Simulation summary

compound	case	theory	remark	binding energy of the reactant to the surface (negative if bound) [eV]	overall reaction energy ΔE (isolated reactants → isolated products) [eV]	ΔE (separated reactants → adsorbed products, before desorption) [eV]	energy change on desorption of the product molecule (adsorbed → gas) [eV]
α-cristobalite SiO₂(101) surface with 4.9 single silanol groups/nm²	reaction O-SiH3* + MeOH → O-SiH2(OMe)* + H2 (co-reactant's ligand exchange; following O-H* + SiH3(NiPr2) → O-SiH3* + HNiPr2; the grafted Si is bonded to one O of the surface), slab area 1.63 nm² per cell	HSE06-D3(BJ)//r2SCAN+rVV10	not checked against measurements	-0.75	-1.17	-1.25	0.08